formula	symmetry	method	result
Mg₅Zn₂O₇	I4/mmm, #139	DFT (PBEsol)	second-order elastic constant C13 110.1 GPa; second-order elastic constant C33 288.1 GPa; second-order elastic constant C44 124.6 GPa; Poisson's ratio (Voigt–Reuss–Hill average) 0.235; longitudinal sound speed in the polycrystalline material 8.276 km/s; polycrystalline shear wave velocity 4.872 km/s
NbPt₂	I4/mmm, #139	DFT (PBEsol)	second-order elastic constant C13 177.2 GPa; second-order elastic constant C33 489.1 GPa; second-order elastic constant C44 97.63 GPa; Poisson's ratio (Voigt–Reuss–Hill average) 0.377
NaGaSnO4	I-4	DFT (PBEsol)	second-order elastic constant C13 31.71 GPa; second-order elastic constant C33 37.81 GPa; second-order elastic constant C44 22.88 GPa; Poisson's ratio (Voigt–Reuss–Hill average) 0.303; longitudinal sound speed in the polycrystalline material 3.953 km/s; polycrystalline shear wave velocity 2.103 km/s
CdZn2SSe2	I-4m2	DFT (PBEsol)	second-order elastic constant C13 55.08 GPa; second-order elastic constant C33 86.68 GPa; second-order elastic constant C44 31.44 GPa; Poisson's ratio (Voigt–Reuss–Hill average) 0.337; longitudinal sound speed in the polycrystalline material 4.295 km/s; polycrystalline shear wave velocity 2.131 km/s